Computed values

kyanite (Al₂SiO₅), at 600 K; r²SCAN; cubic forces at classical thermal displacements percent of harmonic 16; four phonon percent of heat carrying phonons scattering 4; tunnelling percent of conductivity 14
chalcopyrite-type zinc silicon phosphide, holes; r2SCAN + spin-orbit coupling; Seebeck coefficient at 600 K (doping 1e+18 per cm³) 624 μV/K; Seebeck coefficient at 600 K (doping 1e+19 per cm³) 428 μV/K; Seebeck coefficient at 600 K (doping 1e+20 per cm³) 247 μV/K; Seebeck coefficient at 600 K (doping 1e+21 per cm³) 102 μV/K
rhombohedral AlTa₃(PO₄)₆ (R3); r²SCAN; highest polar longitudinal frequency 1335 cm-1
GeSe2 (Ibam); HSE06 + spin-orbit coupling; undoped Seebeck coefficient (a, 900 K) -334 μV/K; undoped Seebeck coefficient (b, 900 K) -581 μV/K; undoped Seebeck coefficient (c, 900 K) -517 μV/K
PrPt3B (P4mm); r2SCAN + spin-orbit coupling (remark: The undoped crystal's own electrons and holes change the coefficient by 10 μV/K or more up to 10²¹ per cm³ at 300 K, up to 10²¹ at 600 K and up to 10²¹ at 900 K, and the second set's often at heavier doping and lower temperature too. Those values, of which some even have their sign reversed, hang on the overlap, and on giving electrons and holes the same relaxation time. r2SCAN can close a real gap. In the DFT code and without spin-orbit coupling, HSE06 gives these bands no gap); undoped Seebeck coefficient with scattering by density of states (300 K) 5 μV/K; undoped Seebeck coefficient with scattering by density of states (600 K) 8 μV/K; undoped Seebeck coefficient with scattering by density of states (900 K) 11 μV/K
eitelite Na₂Mg(CO₃)₂, conduction electrons; r2SCAN + spin-orbit coupling; Seebeck coefficient at 300 K (doping 1e+18 per cm³) -523 μV/K; Seebeck coefficient at 300 K (doping 1e+19 per cm³) -326 μV/K; Seebeck coefficient at 300 K (doping 1e+20 per cm³) -146 μV/K; Seebeck coefficient at 300 K (doping 1e+21 per cm³) -41 μV/K
GaV3O9 (C2/c); HSE06; electronic permittivity 3.59; refractive index 1.89; birefringence 0.034; reflectance below the gap 0.095; electronic polarisability 21.5 Å³ per formula unit
TiNb5C4 (C2/m); r²SCAN; resistivity at 300 K 40 μΩ cm
monoclinic MnFe₃Te₄ (Cm); r²SCAN; rms displacement along one axis at 0 K (Mn) 0.048 Å; rms displacement along one axis at 0 K (Fe) 0.051 Å; rms displacement along one axis at 0 K (Te) 0.042 Å
hexagonal Al₅C₃N (P6₃mc); r²SCAN; vibrational free energy (50 K) 90 meV/atom; vibrational free energy (100 K) 90 meV/atom; vibrational free energy (200 K) 86 meV/atom; vibrational free energy (298 K) 76 meV/atom; vibrational free energy (600 K) 16 meV/atom; vibrational free energy (1000 K) -116 meV/atom
Au2O(SeO3)2 (Pba2); r2SCAN and r2SCAN+rVV10; largest Pockels coefficient 1.57 pm/V; largest n3r 15.3 pm/V; largest n3r over the permittivity along the field 2.86 pm/V
cubic Cs₂KSmCl₆ (Fm-3m), holes; HSE06; Seebeck coefficient at 600 K (doping 1e+18 per cm³) 801 μV/K; Seebeck coefficient at 600 K (doping 1e+19 per cm³) 602 μV/K; Seebeck coefficient at 600 K (doping 1e+20 per cm³) 404 μV/K; Seebeck coefficient at 600 K (doping 1e+21 per cm³) 204 μV/K